Calculated properties

We ran DD-r²SCAN on a H$_{i}$ center in diamond cubic silicon in Fd$\bar{3}$m (total magnetic moment 1 μB for q = 0 and 0 μB for q = -1, metastable configuration at q = 0) (remark: one charge is never the lowest (negative U); such barriers missed their lab check, and real ones can be far lower) and found that its classical capture barrier from the configuration-coordinate curves (electron capture at charge 0) is 0.59 eV, its Marcus capture barrier (electron capture at charge 0) is 0.42 eV and its Marcus capture barrier (hole capture at charge -1) is 0.22 eV.